At the PBEsol+DMFT level, D022 niobium trialuminide shows a largest lasting magnetic moment of any d shell in the paramagnetic regime of 0.070 Bohr magnetons, a largest unscreened (instantaneous) d-shell local moment of 1.700 Bohr magnetons and a mass enhancement factor of 1.085.
According to r²SCAN, Rh2RuCuTi8 (space group I4/mmm) has a lowest zone-center optical phonon frequency (negative if imaginary) of 117.2 cm-1.
At the GGA-PBEsol level, ordered PbSe0.8Te0.2 (space group C2/m) shows a bulk elastic modulus of 51 GPa.
At the r²SCAN level, MgCd2Se2Te (space group Cm) shows a theoretical density of 4.928 g/cm3, a nearest-neighbor distance averaged over all atoms of 2.644 angstrom, a unit cell dimension a of 14.57 angstrom, a lattice constant b of 4.407 angstrom, a length of lattice vector c of 6.186 angstrom and a cell angle beta (conventional cell) of 114.9 °.
According to GGA-PBEsol, Al2GaInN3As (space group Pm) has a unit cell dimension a of 5.649 angstrom, a lattice constant b of 3.307 angstrom, a length of lattice vector c of 6.090 angstrom, a theoretical density of 5.193 g/cm3, a nearest-neighbor distance averaged over all atoms of 2.038 angstrom and a cell angle beta (conventional cell) of 92.59 °.
At the MACE-MPA-0 (machine-learned potential) level, IrSb (space group P63/mmc) (+1.2% uniaxial strain along [1-100]) shows an energy relative to the unstrained structure of 1.441 meV atom⁻¹ and a σ_uniaxial (tensile > 0) of 1.950 GPa.
At the LDA level, SnTa (space group I4/mmm) shows a volume per atom of 21.6 A^3/atom.
According to optB88-vdW, Cs2WO2F4 (space group C2/m) has a calculated energy gap of 2.25 eV.